When 2L MoS2 (R-type, AbA BcB → AbA CaC sliding) (with -1% biaxial strain applied, stacking notation starts at the bottom, capitals mark anions) is calculated with optB86b-vdW (remark: not checked against measurements; this method probably binds layers somewhat too strongly), the interlayer binding energy is 25.15 meV/Å², the sliding barrier is 14.78 meV per unit cell and the sliding barrier per area is 1.743 meV/Å². We ran rev-vdW-DF2 on Si3H8 adsorbed on the Si-terminated Mo3Si(110) surface precovered with 8.9 Si atoms/nm² (A = 1.35 nm²) (remark: this method missed its lab check on clean surfaces; it may split as it lands; it binds differently on the clean surface) and found that its change in adsorption energy from the clean surface (positive if weaker) is 1.57 eV. We ran r2SCAN on HSE06 geometries on Tc at the Mg position in MgO (charge +3, spin 1, about D4h symmetry, nucleus: O with 1 Tc at 2.01 Å and 5 Mg at 2.16 to 2.28 Å, 2.01 Å from the atom with the most spin, mean of 2 alike) (remark: in a test radical the isotropic part was over 25% off the all-electron value) and found that its isotropic ¹⁷O hyperfine coupling a is -7.25 MHz and its axial ¹⁷O hyperfine coupling b (A∥ = a + 2b) is 4.45 MHz. We ran HSE06 on a V_O–2H complex near the a-SiO2/β-Ga2O3(-201) interface (1.0 Å from interface 1 on the β-Ga2O3 side) (remark: one site in one model; a metastable level; the passivant doesn't stay bonded at the defect; includes a wider rearrangement of the stack; its depth differs with its charge; this method missed its lab check) and found that its transition level above valence band of β-Ga2O3 (+3/+2) is 1.11 eV. We ran rev-vdW-DF2 with HSE06 band edges on Cr at the Zn position in cubic ZnS (chemical potentials referenced to the elemental phases) (remark: not checked against measurements) and found that its formation energy with Fermi level in mid gap is 1.57 eV and its most stable charge with Fermi level in mid gap is 0.00 e. When (Zn, W):ZrO2, antipolar orthorhombic Pbca, Zn/(all cations) = 3.12%, W/(all cations) = 3.12% (cell and ions relaxed to zero stress, single Zr30ZnWO64 SQS cell) is calculated with HSE06 on r2SCAN+rVV10 geometries (remark: not checked against measurements), the theoretical band gap (counting any defect levels) is 3.88 eV. When the H–Ge complex (H_{i}–Ge_{Si}) in β-Si3N4 in P63/m (μ_tot(q = +1) = 0 μB, μ_tot(q = 0) = 1 μB) is calculated with HSE06 + one-dimensional multiphonon theory (remark: it has rearranged away from the named sites; one charge is never the lowest (negative U); one vibration describes it poorly; such values missed their lab check badly, and real capture can be far faster), the direct multiphonon capture cross-section at 300 K (hole capture at charge 0) is 1e-18 cm², the direct multiphonon capture cross-section at 150 K (hole capture at charge 0) is 1.1e-18 cm², the direct multiphonon capture cross-section at 450 K (hole capture at charge 0) is 1.3e-18 cm², the direct multiphonon capture coefficient at 300 K (hole capture at charge 0) is 1.2e-11 cm³/s and the activation energy of the capture cross-section near 300 K (hole capture at charge 0) is 0.01 eV. We ran r2SCAN on r2SCAN+rVV10 geometries on a surface Mo atom (bonded to 10 Mo, and to 4 C of the adsorbate; 0.2 Å above the adsorbate-free surface's top heavy atom) beside intact adsorbed CpH on clean Mo(110) (surface concentration Γ = 0.89 nm⁻²) and found that its Bader charge of Mo (ground state) is 0.44 e and its Bader charge of Mo (with the core hole, counting its charge) is -0.02 e. We ran r2SCAN on an In atom (bonded to 6 O; 3.56 Å from the defect) at an O vacancy holding one H (charge -1; as H on metal; the missing O was bonded to 4 Zn; nearest metals Zn at 1.8 Å, Zn at 1.8 Å, Zn at 2.0 Å, Zn at 2.1 Å and Zn at 2.9 Å) in a-InZnO (In:Zn = 1:2) (remark: such values missed their lab check, which had only other elements; a learned potential made the glass; it may ionize in a larger cell; metals trap two of the electrons, and in HSE06 such forms are almost never as stable as charge +1) and found that its quadrupole coupling C_Q of ¹¹⁵In is 221 MHz and its field-gradient asymmetry η is 0.78. We ran r2SCAN ΔSCF on an Al atom (bonded to 4 O at 1.79 to 2.08 Å; 1.9 Å from the defect's centre; 2.9 Å into the amorphous Al2O3 from the electrode's outer plane) at an O vacancy (3.7 Å into the amorphous Al2O3 from the electrode's outer plane) in a stack of a-Al2O3 between two Mo(110) contacts (6.2 extra O/nm²) (remark: atoms' shifts narrowly missed their lab check; one small model of the interface; the stack has a lower, rebuilt form; a final state screened by an electron from the metal, up to 1 eV under the poorly screened one; the shift's zero is unsure by a few tenths of an eV; the frozen core made Al's shifts 12% off in test molecules) and found that its core-level Al 2p binding-energy shift (relative to the mean line 3 to 5.5 Å from the metal in the amorphous Al2O3 without the defect) is -0.31 eV. We ran r2SCAN on Ga substituting for Ge at the 90° Shockley partial in Ge in Fd-3m (Burgers vector 1/6⟨112⟩, line along ⟨110⟩, glide plane (111), core structure: glide set, with the single-period reconstruction, one defect per 16.1 Å of line) and found that its distance from Ga to its nearest atom (at the core, charge -1) is 2.45 Å, its Löwdin charge of Ga (at the core, charge -1) is -0.10 e, its distance of its best site from the core's centre (charge -1) is 3.5 Å and its excess Voronoi volume of its best site in the clean core (charge -1) is 7.0 %. When N_O near the a-SiO2/a-InGaZnO4 interface (at a depth of 0.3 Å in amorphous SiO2 from interface 1, with 1 In, 1 Si and 1 Zn nearest neighbors) is calculated with HSE06 (remark: one site in one model; includes a wider rearrangement of the stack; not converged with the cell's size; this method missed its lab check; includes rebonding), the mass-weighted displacement ΔQ between the charge states (+1/-1) is 29.5 amu^½ Å. We ran PBEsol on HSE06 geometries on the Te–Au complex (Te_{Si}–Au_{Si}) in Si (charge +1, spin 1, about C3v symmetry, nucleus: Au with 3 Si at 2.40 Å and 1 Te at 2.74 Å, part of the defect and with the most spin) (remark: transition-metal guests' couplings missed their lab check; the ground state is unsure; the orbital term is left out, and may be large) and found that its isotropic ¹⁹⁷Au hyperfine coupling a is -19.4 MHz and its axial ¹⁹⁷Au hyperfine coupling b (A∥ = a + 2b) is -9.01 MHz. We ran PBEsol on HSE06 geometries on the Zn–Ti complex (Zn_{In}–Ti_{In}) in cubic In2O3 (charge +1, spin 1/2, on the In site with 6 O at a mean 2.19 Å and the In site with 6 O at a mean 2.19 Å, about C1 symmetry, nucleus: Zn with 4 O at 1.98 to 2.13 Å, part of the defect, 2.68 Å from the atom with the most spin) (remark: a lower, rearranged state exists; the isotropic part lacks core polarization) and found that its isotropic ⁶⁷Zn hyperfine coupling a is -12.4 MHz and its axial ⁶⁷Zn hyperfine coupling b (A∥ = a + 2b) is 2.83 MHz. When the H–Se complex (H_{i}–Se_{P}) in InP (charge 0, atom: In with 1 H at 1.90 Å, 3 P at 2.54 Å and 1 Se at 3.13 Å, 1.9 Å from the defect) is calculated with r2SCAN ΔSCF (remark: such values missed their lab check, which had only other elements; one k-point can split like atoms by about 0.3 eV), the core-level In 3d binding-energy shift (relative to the perfect crystal) is -0.30 eV, the initial-state part of the In 3d shift (relative to the perfect crystal) is -0.31 eV and the final-state (screening) part of the In 3d shift (relative to the perfect crystal) is 0.01 eV. When Co at the Ga position in ordered Ga0.25Al0.75P in P-43m (alloy with ordered site occupancies) is calculated with DD-RSH-CAM (remark: this charge state isn't settled), the distance from the Co atom to its nearest neighbour, P (charge +1) is 2.39 Å, the displacement of the Co atom from the lattice site (charge +1) is 0.01 Å, the distance from the Co atom to its nearest neighbour, P (charge 0) is 2.40 Å, the displacement of the Co atom from the lattice site (charge 0) is 0.01 Å, the distance from the Co atom to its nearest neighbour, P (charge -1) is 2.40 Å and the displacement of the Co atom from the lattice site (charge -1) is 0.00 Å. When the vacancy–Zr complex (V_{N}–Zr_{Al}) in AlN (charge +1, spin 1/2, about Cs symmetry, nucleus: N with 4 Al at 1.88 to 1.89 Å, 3.7 Å from the atom with the most spin, mean of 2 alike) is calculated with PBEsol on HSE06 geometries, the isotropic ¹⁴N hyperfine coupling a is 8.37 MHz, the axial ¹⁴N hyperfine coupling b (A∥ = a + 2b) is 1.42 MHz, the quadrupole coupling eQVzz/h of ¹⁴N is 0.21 MHz and the net spin on the atom (in its Voronoi cell) is 0.031 electrons. We ran r2SCAN+rVV10 on the reaction SiCl2(g) + CH3* → CH2(SiHCl2)* (insertion in a surface bond) at a surface Si atom on otherwise H-covered 3C-SiC(001)-2×1 (a neighbouring Si bears H, 1.52 nm² cell) (remark: not checked against measurements) and found that its adsorption energy before reaction (negative if bound) is -0.44 eV and its reaction energy (from the separated reactants to the product) is -1.93 eV. When H interstitial defect in the vicinity of the orthorhombic Hf0.5Zr0.5O2(100)/a-Al2O3 interface (depth 0.2 Å in o-Hf0.5Zr0.5O2 (from interface 2), 1 O neighbours at q = +1, 1 Al neighbours at q = -1) is calculated with r2SCAN (remark: one site in one model; shallow levels aren't counted; its depth differs with its charge), the stable charge with the Fermi level at the VBM of orthorhombic Hf0.5Zr0.5O2 is 1 e and the stable charge with the Fermi level at the CBM of orthorhombic Hf0.5Zr0.5O2 is -1 e. When the short-circuited W(110)/Pca2_1-ZrO2(001)/W(110) heterostructure (8 cation planes thick, bcc W strained to fit the film, abrupt single-domain model, polarization counted from cubic fluorite, with 1/2 O removed for each outermost cation at its top interface, polarized toward the top interface) is calculated with PBEsol on r2SCAN+rVV10 geometries (remark: not checked against measurements), the shift of the top interface's electron barrier from the stoichiometric interface's is -0.53 eV. We ran RPBE//rev-vdW-DF2 on the reaction AlH3(N(CH3)3)* → AlH2(N(CH3)3)* + H* on Al/Ir-terminated IrAl(110) precovered with 2.9 CH2CHCH2 per nm² (1.02 nm² cell) (remark: only an estimate, as no saddle converged) and found that its energy of the transition state relative to the gas-phase reactant is -1.09 eV and its energy of the transition state less that on the clean surface, both relative to the gas is 1.51 eV. When single Ca atom on free-standing monolayer 1H-MoSe2 with one Se of the top layer substituted by O is calculated with RPBE on r2SCAN+rVV10 geometries (remark: not checked against measurements; assumes that the spin changes freely), the barrier to pass through the sheet from where it lands (from above) is 3.80 eV, the barrier to pass through the sheet from where it lands (from below) is 3.15 eV and the barrier to pass through the sheet from its deepest site is 4.06 eV. When an O atom (bonded to 1 In, 1 Ga and 1 Zn at 1.85 to 2.13 Å) in amorphous In-Ga-Zn oxide (In:Ga:Zn = 2:1:3) (defect-free, quenched sample 7) is calculated with r2SCAN with semicore states (remark: such values missed their lab check; a learned potential made the glass), the quadrupole coupling C_Q of ¹⁷O is 5.34 MHz. We ran rev-vdW-DF2 on the band of the antisymmetric C-H stretch of CH3 bonded to Ir (2 modes per cell) at the reacting site after the step GaMe3 → GaMe2* + Me* on bare Ir(111) (1.0 nm² cell) (remark: not checked against measurements; the product may have lower forms) and found that its infrared intensity (per cell, field normal to the surface) is 0.0 km/mol. We ran r2SCAN on P on Si's site in ZrSiO4 in I41/amd (charge -1) (remark: such values missed their lab check; the frozen core may make Si's shifts 10 to 20% too large) and found that its initial-state Si 2p binding-energy shift from the perfect crystal (one atom 2.9 Å from the defect's centre) is -0.21 eV. When the 102 O atoms in amorphous In-Ga-Zn-O (In:Ga:Zn = 3:2:1) (defect-free quenched configuration #8) is calculated with r2SCAN with semicore states (remark: such values missed their lab check; a learned potential made the glass), the mean size of the quadrupole coupling C_Q of ¹⁷O (over all) is 3.71 MHz, the mean size of the quadrupole coupling C_Q of ¹⁷O (over the 51 bonded to 3 metals) is 4.85 MHz and the mean size of the quadrupole coupling C_Q of ¹⁷O (over the 51 bonded to 4 metals) is 2.58 MHz. We ran PW6B95-D3(BJ)//ωB97X-D3(BJ) on the pre-reaction complex of the gas-phase ligand exchange NbHF4 + BH3 → NbH2F3 + BH2F (singlet state) (remark: not checked against measurements) and found that its enthalpy at 298 K relative to the separated reactants is -119.3 kJ/mol. We ran r2SCAN on Ti at an W site in a-Ru46W28N26 (sample mean, one value per site) (remark: not checked against measurements; a learned potential made the glass; only 2 sites gave a value) and found that its substitution energy (against bulk Ti and bulk W) is -2.07 eV. When a C atom (in C6H18HfN3; bonded to 3 H and N; C-N 1.45 Å; one of 5 alike) of the adsorbed product of the step Hf(NMe2)4 → Hf(NMe2)3* + NMe2* on clean Ru(0001) (surface concentration Γ = 0.99 nm⁻²) is calculated with r2SCAN ΔSCF on r2SCAN+rVV10 geometries (remark: not checked against measurements; the product may have lower forms; the hole is probably overscreened in this small cell; a charge-transfer final state, so the main line may lie higher), the core-level C 1s binding-energy shift (relative to C bonded to 3 H and N in gaseous Hf(NMe2)4, a mean over 8 such atoms, after adding the adsorbate-free surface's work function) is 0.56 eV and the final-state (screening) part of the C 1s shift (relative to C bonded to 3 H and N in gaseous Hf(NMe2)4, a mean over 8 such atoms, after adding the adsorbate-free surface's work function) is -1.46 eV. We ran HSE06-D3(BJ)//r2SCAN+rVV10 on the reaction Cu* + Cl* + PMe3(g) → Cu vacancy + CuCl(PMe3)(g) at a top Cu atom (originally bonded to 3 Cl) on CuCl(110) (1.60 nm² cell) (remark: not checked against measurements; the whole slab distorted, so it may not be the real surface) and found that its overall reaction energy per atom removed is 0.59 eV. We ran BEEF-vdW on rev-vdW-DF2 geometries on an ordered monolayer of the sulfonic acid C4H10O3S (R-SO3H → RSO3* + ½ H2, R = butyl) on unmodified NiAl (110) surface (coverage 3.46 molecules nm⁻², 2 per surface cell) (remark: not checked against measurements) and found that its reaction energy per molecule (from the uncoated surface and the gas, negative if favourable) is -1.92 eV and its work function of the uncoated surface is 4.91 eV. We ran rev-vdW-DF2 on Al(CH3)2 adsorbed on Al/Sc-terminated Al3Sc(111) precovered with 2.5 (MeCp) per nm² (2.03 nm² cell) (remark: this method missed its lab check on clean surfaces; the surface itself rearranges; may include a further rebuilding of the surface; the clean surface's cell may differ in width) and found that its change in adsorption energy from the clean surface (positive if weaker) is 0.47 eV.